{"formula": "Zn2SnO4 (P4122) doped with 1.5×10^21 cm^-3 Ce on Zn sites (6.25% substitution)", "case": "neutral dopant in a periodic supercell, site coordinated by 4 O, undoped r2SCAN lattice parameters, site symmetry 2, without SOC", "xc": "LAK on r2SCAN geometries", "remark": "not checked against measurements", "mean energy of the second-lowest majority-spin Ce f level in the conduction band (above the valence band edge) [eV]": 4.40, "bottom of the second-lowest majority-spin Ce f level in the conduction band (above the valence band edge) [eV]": 4.17, "top of the second-lowest majority-spin Ce f level in the conduction band (above the valence band edge) [eV]": 4.52, "filling of the second-lowest majority-spin Ce f level in the conduction band [%]": 0.0, "share on Ce of the second-lowest majority-spin Ce f level in the conduction band [%]": 90}